First-principles data

## YIrZn [P31m], Cd substituting for Zn, 1 in 9
DFT (PBEsol) results
energy of substitution: 0.41 eV